[DD-PBE0] N on O's site in amorphous InGaZnO4 (cooled at 270 K/ps), at an O site originally bonded to Ga at 1.83 Å, Zn at 2.02 Å, In at 2.14 Å, In at 2.21 Å (remark: a learned potential made the glass; not checked against measurements, and a related check on crystals missed; one site in one model): energy change on filling the oxygen vacancy from ½N2 (charge 0 before and -1 after, Fermi level at the conduction band edge, negative if favourable) = -0.62 eV, energy change on filling the oxygen vacancy from ½N2 (charge +2 before and -1 after, Fermi level at the conduction band edge, negative if favourable) = -1.85 eV